First-principles data

HfAg2F6 (P-62m, No. 189), p-type transport by HSE06 + spin-orbit coupling (remark: The holes are so heavy that they may hop rather than move in bands, which the calculation assumes) → (PF/τ)_max (300 K) 9.3 ×10¹⁰ W/(m K² s), (PF/τ)_max (600 K) 12 ×10¹⁰ W/(m K² s), (PF/τ)_max (900 K) 12 ×10¹⁰ W/(m K² s)
NbCoSn (F-43m), electrons by HSE06 + spin-orbit coupling → (PF/τ)_max (300 K) 12 ×10¹⁰ W/(m K² s), (PF/τ)_max (600 K) 37 ×10¹⁰ W/(m K² s), (PF/τ)_max (900 K) 69 ×10¹⁰ W/(m K² s)
WYB4 (Pbam, No. 55), conduction-band electrons by HSE06 + spin-orbit coupling → (PF/τ)_max (300 K) 23 ×10¹⁰ W/(m K² s), (PF/τ)_max (600 K) 52 ×10¹⁰ W/(m K² s), (PF/τ)_max (900 K) 77 ×10¹⁰ W/(m K² s)
Ag6Te2Se (C2/m, No. 12), conduction-band electrons by r2SCAN + spin-orbit coupling (remark: The undoped crystal's own electrons and holes change the coefficient by 10 μV/K or more up to 10¹⁸ per cm³ at 300 K, up to 10¹⁹ at 600 K and up to 10¹⁹ at 900 K, and the second set's often at heavier doping and lower temperature too. Those values hang on the gap, and on giving electrons and holes the same relaxation time. r2SCAN usually makes a gap too narrow. HSE06 gives these bands a gap of 0.07 eV) → (PF/τ)_max (300 K) 6.2 ×10¹⁰ W/(m K² s), (PF/τ)_max (600 K) 24 ×10¹⁰ W/(m K² s), (PF/τ)_max (900 K) 48 ×10¹⁰ W/(m K² s)
rhombohedral ZnPrPO, p-type transport by HSE → (PF/τ)_max (300 K) 11 ×10¹⁰ W/(m K² s), (PF/τ)_max (600 K) 21 ×10¹⁰ W/(m K² s), (PF/τ)_max (900 K) 31 ×10¹⁰ W/(m K² s)
CaLi2SiO4 (I-42m, No. 121), p-type transport by HSE06 + spin-orbit coupling → (PF/τ)_max (300 K) 12 ×10¹⁰ W/(m K² s), (PF/τ)_max (600 K) 34 ×10¹⁰ W/(m K² s), (PF/τ)_max (900 K) 45 ×10¹⁰ W/(m K² s)
Al2Zn3Se6 (R3, No. 146), conduction-band electrons by r2SCAN + spin-orbit coupling → maximum PF/τ at 600 K with a Seebeck coefficient of at least 100 μV/K in magnitude 4.6 ×10¹⁰ W/(m K² s), maximum PF/τ at 900 K with a Seebeck coefficient of at least 100 μV/K in magnitude 9.8 ×10¹⁰ W/(m K² s)
ZnBaPF (P4/nmm, No. 129), conduction-band electrons by HSE06 + spin-orbit coupling → (PF/τ)_max (300 K) 4.2 ×10¹⁰ W/(m K² s), (PF/τ)_max (600 K) 10 ×10¹⁰ W/(m K² s), (PF/τ)_max (900 K) 16 ×10¹⁰ W/(m K² s)
C11H9CuIN3O (P-1, No. 2), conduction-band electrons by HSE06 + spin-orbit coupling → (PF/τ)_max (300 K) 4.8 ×10¹⁰ W/(m K² s), (PF/τ)_max (600 K) 5.2 ×10¹⁰ W/(m K² s), (PF/τ)_max (900 K) 4.8 ×10¹⁰ W/(m K² s)
NaAuF4 (I4/mcm), holes by HSE06 + spin-orbit coupling → (PF/τ)_max (300 K) 23 ×10¹⁰ W/(m K² s), (PF/τ)_max (600 K) 35 ×10¹⁰ W/(m K² s), (PF/τ)_max (900 K) 38 ×10¹⁰ W/(m K² s)
CaCl2·2H2O (Pbcn, No. 60), conduction-band electrons by r2SCAN + spin-orbit coupling → (PF/τ)_max (300 K) 2.8 ×10¹⁰ W/(m K² s), (PF/τ)_max (600 K) 7.9 ×10¹⁰ W/(m K² s), (PF/τ)_max (900 K) 14 ×10¹⁰ W/(m K² s)
MgCaSrP2 (Cmc21, No. 36), p-type transport by r2SCAN + spin-orbit coupling → maximum PF/τ at 300 K with a Seebeck coefficient of at least 100 μV/K in magnitude 4.2 ×10¹⁰ W/(m K² s), maximum PF/τ at 600 K with a Seebeck coefficient of at least 100 μV/K in magnitude 15 ×10¹⁰ W/(m K² s)
LaCuOTe (P4/nmm), electrons by r2SCAN + spin-orbit coupling → maximum PF/τ at 300 K with a Seebeck coefficient of at least 100 μV/K in magnitude 3.9 ×10¹⁰ W/(m K² s)
Hf7Ca2O16 (R-3, No. 148), p-type transport by r2SCAN + spin-orbit coupling → (PF/τ)_max (300 K) 6.8 ×10¹⁰ W/(m K² s), (PF/τ)_max (600 K) 12 ×10¹⁰ W/(m K² s), (PF/τ)_max (900 K) 16 ×10¹⁰ W/(m K² s)
IrBr3 (C2/m), electrons by HSE06 + spin-orbit coupling → (PF/τ)_max (300 K) 22 ×10¹⁰ W/(m K² s), (PF/τ)_max (600 K) 38 ×10¹⁰ W/(m K² s), (PF/τ)_max (900 K) 42 ×10¹⁰ W/(m K² s)
Bi6O8S (R-3, No. 148), conduction-band electrons by HSE06 + spin-orbit coupling → (PF/τ)_max (300 K) 9.1 ×10¹⁰ W/(m K² s), (PF/τ)_max (600 K) 22 ×10¹⁰ W/(m K² s), (PF/τ)_max (900 K) 30 ×10¹⁰ W/(m K² s)